| Crystal | System | Functional | Remark | Result |
|---|---|---|---|---|
| aqueous oxidation of the Si-C bond of Si(OH)3-CH2SiH3 (a cluster model of SiC or SiCO) by peracetic acid | microsolvated by 3 additional H2O, c(etchant) = 1 mol/L, oxidation in multiple steps | ωB97M-V/C-PCM//B3LYP-D4 | this method missed its lab check | Gibbs free energy of the reactant complex relative to the separated reactants at 25 °C 22.3 kJ/mol; Gibbs energy of activation for TS1 measured from the separated reactants (Si-O formation and H transfer, 25 °C) 115.6 kJ/mol; Gibbs free energy of the intermediate (adduct) relative to the separated reactants at 25 °C 57.5 kJ/mol; ΔG of the product complex vs. separated reactants (25 °C) -296.2 kJ/mol |
| the aqueous cleavage of the Si-F bond of Si(SiH3)3-F (a cluster model of silicon after a halogen's etch) by water (helped by HF) | 3 further explicit waters, etchant at 1 mol/L, associative path | DLPNO-CCSD(T)/CBS//B3LYP-D4 plus ωB97M-V/SMD solvation | this method missed its lab check | Gibbs free energy of the reactant complex relative to the separated reactants at 25 °C 34.6 kJ/mol; Gibbs free energy of the intermediate (adduct) relative to the separated reactants at 25 °C 51.0 kJ/mol; relative Gibbs energy of TS2 (Si-F cleavage and H transfer, 25 °C, separated reactants = 0) 88.1 kJ/mol; ΔG of the product complex vs. separated reactants (25 °C) 56.8 kJ/mol |
| Si-N bond scission by aqueous NH<sub>3</sub> in Si(OH)<sub>3</sub>-N(SiH<sub>3</sub>)<sub>2</sub> (a model cluster for Si3N4) | microsolvated by 3 extra waters, 1 mol/L etchant, associative route | r2SCAN-D4/SMD//B3LYP-D4 | this method missed its lab check | Gibbs free energy of the reactant complex relative to the separated reactants at 25 °C 9.1 kJ/mol; G<sub>rel</sub> of the 1st TS (forming Si–N bond, 25 °C, zero at separated reactants) 107.4 kJ/mol; Gibbs free energy of the intermediate (adduct) relative to the separated reactants at 25 °C 85.7 kJ/mol; ΔG of the product complex vs. separated reactants (25 °C) 13.1 kJ/mol |
| wet-etch step in which aqueous HF<sub>2</sub>⁻ breaks the Ge-O bond of the GeO<sub>2</sub> cluster model Ge(OH)<sub>2</sub>F-OGe(OH)<sub>3</sub> | microsolvated by 3 extra waters, 1 mol/L etchant, associative route | LC-ωPBE-D3(BJ)/SMD//B3LYP-D4 | this method missed its lab check | Gibbs free energy of the reactant complex relative to the separated reactants at 25 °C 12.5 kJ/mol; Gibbs energy of activation for TS1 measured from the separated reactants (Ge-F formation and H transfer, 25 °C) 18.2 kJ/mol; G(first intermediate, adduct) − G(separated reactants) at 25 °C -18.0 kJ/mol; ΔG‡ of TS2 (Ge–F bond making with H transfer, 25 °C) measured from the separated reactants 18.1 kJ/mol; G<sub>rel</sub> of intermediate 2 (adduct, 25 °C, reference: reactants at infinite separation) -1.2 kJ/mol; Gibbs free energy of the third intermediate (adduct) relative to the separated reactants at 25 °C -1.4 kJ/mol |
| acid hydrolysis of the Ge–O bond in the GeO<sub>2</sub> cluster model Ge(OH)<sub>3</sub>-OGeH<sub>3</sub> by aqueous H<sub>3</sub>O⁺ | microsolvated by 3 extra waters, 1 mol/L etchant, associative route | LC-ωPBE-D3(BJ)/SMD//B3LYP-D4 | this method missed its lab check; probably too high, as the hydronium must stay beside the bond | Gibbs free energy of the reactant complex relative to the separated reactants at 25 °C 36.2 kJ/mol; Gibbs energy of activation for TS1 measured from the separated reactants (Ge-O formation and H transfer, 25 °C) 43.9 kJ/mol; Gibbs free energy of the intermediate (adduct) relative to the separated reactants at 25 °C 40.9 kJ/mol; free energy at 25 °C of the transition state TS2 for Ge–O cleavage with 2-fold H transfer relative to the reactants at infinite separation 58.0 kJ/mol; ΔG of the product complex vs. separated reactants (25 °C) 35.0 kJ/mol |
| aqueous In-N scission with H<sub>3</sub>PO<sub>4</sub> as the etching species (In(OH)<sub>2</sub>(H<sub>2</sub>O)-NHIn(OH)<sub>2</sub>(H<sub>2</sub>O) cluster for InN) | 3 extra explicit H2O, [etchant] = 1 M, incoming ligand coordinates to the metal first | r2SCAN-D4/SMD//B3LYP-D4 | this method missed its lab check; includes the metal's uptake of water; the metal may hold too few waters; forms with a further bridge, which can be much lower, were left out | Gibbs free energy of the reactant complex relative to the separated reactants at 25 °C -91.0 kJ/mol; G<sub>rel</sub> of the 1st TS (forming In–O bond, 25 °C, zero at separated reactants) -54.9 kJ/mol; ΔG of the first intermediate (bond unbroken, new non-aqua ligand on the metal) vs. separated reactants at 25 °C -103.7 kJ/mol; Gibbs free energy change ΔG on going from the separated reactants to the second TS (In–O bond formation) at 25 °C -74.3 kJ/mol; Gibbs free energy of the second intermediate (bond intact, new non-water ligand on the metal) relative to the separated reactants at 25 °C -94.1 kJ/mol; ΔG(TS3, In–N cleavage + H transfer) vs. separated reactants at 25 °C -28.4 kJ/mol |
| SiH<sub>2</sub>(SiH<sub>2</sub>)<sub>4</sub> + HF<sub>2</sub>⁻ reaction in water (Si-Si cleavage at SiH<sub>2</sub>-SiH<sub>2</sub>, ring cluster model of a-Si) | microsolvated by 3 extra waters, 1 mol/L etchant, associative route | PBE0-D3(BJ)/SMD//B3LYP-D4 | this method missed its lab check | Gibbs free energy of the reactant complex relative to the separated reactants at 25 °C 33.3 kJ/mol; G(TS1) − ΣG(isolated reactants) at 25 °C (Si–F bond formation and 2 H transfers) 66.5 kJ/mol; G(first intermediate, adduct) − G(separated reactants) at 25 °C 56.7 kJ/mol; second-intermediate free energy referenced to the free reactants (bond broken, entering group bonded to the centre, 25 °C) 92.8 kJ/mol; ΔG of the product complex vs. separated reactants (25 °C) -38.4 kJ/mol |
| wet-etch step in which aqueous OH⁻ breaks the Si-N bond of the SiCN cluster model Si(NH<sub>2</sub>)<sub>3</sub>-NHCH<sub>3</sub> | microsolvated by 3 extra waters, 1 mol/L etchant, associative route | PBE0-D3(BJ)/SMD//B3LYP-D4 | this method missed its lab check | Gibbs free energy of the reactant complex relative to the separated reactants at 25 °C 21.0 kJ/mol; G<sub>rel</sub> of the 1st TS (forming Si–O bond, 25 °C, zero at separated reactants) 78.3 kJ/mol; G(first intermediate, adduct) − G(separated reactants) at 25 °C 44.3 kJ/mol; G<sub>rel</sub> of intermediate 2 (adduct, 25 °C, reference: reactants at infinite separation) 27.4 kJ/mol; ΔG of the product complex vs. separated reactants (25 °C) -30.5 kJ/mol |
| attack of aqueous HF, accompanied by HCl, that breaks the Si–Si bond of the Si cluster model SiH<sub>2</sub>(SiH<sub>3</sub>)-SiH<sub>3</sub> | 1 M pre-complexed etchant, +3 explicit H2O, direct reaction, no adduct formed | DLPNO-CCSD(T)/CBS//B3LYP-D4 plus ωB97M-V/SMD solvation | this method missed its lab check; a structure keeps a stray imaginary mode | Gibbs free energy of the reactant complex relative to the separated reactants at 25 °C 33.4 kJ/mol |
| aqueous reaction in which H<sub>3</sub>PO<sub>4</sub> breaks the Ge-Ge bond of the Ge model cluster GeH<sub>2</sub>(GeH<sub>3</sub>)-GeH<sub>3</sub> | adduct-free direct pathway, 1 M etchant, 3 added explicit waters | LC-ωPBE-D3(BJ)/SMD//B3LYP-D4 | this method missed its lab check | Gibbs free energy of the reactant complex relative to the separated reactants at 25 °C 28.3 kJ/mol; ΔG(TS1) vs. separated reactants (Ge-O forms, Ge-Ge breaks, H transfer, 25 °C) 180.6 kJ/mol; intermediate free energy referenced to the free reactants (bond broken, entering group bonded to the centre, 25 °C) 172.7 kJ/mol; ΔG of the product complex vs. separated reactants (25 °C) 28.9 kJ/mol |
| the aqueous cleavage of the Si-Ge bond of Si(GeH3)2(OH)-GeH3 (a cluster model of SiGe) by F⁻ | 3 further explicit waters, etchant at 1 mol/L, associative path | PBE0-D3(BJ)/SMD//B3LYP-D4 | this method missed its lab check | Gibbs free energy of the reactant complex relative to the separated reactants at 25 °C 17.7 kJ/mol; G<sub>rel</sub> of the 1st TS (forming Si–F bond, 25 °C, zero at separated reactants) 53.8 kJ/mol; G(first intermediate, adduct) − G(separated reactants) at 25 °C 38.0 kJ/mol; second-intermediate free energy referenced to the free reactants (bond broken, entering group bonded to the centre, 25 °C) 48.9 kJ/mol; Gibbs free energy change at 25 °C from the isolated reactants to the third transition state (transfer of hydrogen) 45.7 kJ/mol; ΔG of the product complex vs. separated reactants (25 °C) -24.3 kJ/mol |
| Si–C bond cleavage in the SiC or SiCO cluster model Si(OH)<sub>3</sub>-CH<sub>2</sub>SiH<sub>3</sub> by F⁻ in aqueous solution | microsolvated by 3 extra waters, 1 mol/L etchant, associative route | r2SCAN-D4/SMD//B3LYP-D4 | this method missed its lab check | Gibbs free energy of the reactant complex relative to the separated reactants at 25 °C 3.7 kJ/mol; Gibbs free energy of the intermediate (adduct) relative to the separated reactants at 25 °C 39.3 kJ/mol; G(TS2) − ΣG(isolated reactants) for Si–C bond breaking with H transfer at 25 °C 125.7 kJ/mol; ΔG of the product complex vs. separated reactants (25 °C) -62.3 kJ/mol |